[r²SCAN] orthorhombic Ni2Pt9CuZn3Al (space group No. 47), (011) slab: surface energy = 1.6 J/m2
[HSE06+D3] rhombohedral Mg2Be2As2Te (space group No. 166): volume = 18 Å³/atom
[HSE06 with spin-orbit coupling where it matters, over all directions] trigonal MgBe2N2 (space group No. 164): mean electron mass = 0.58 m_e
[r²SCAN] tetragonal Zr3Ru2Pb2 (space group No. 139): calculated band gap = 0.0 eV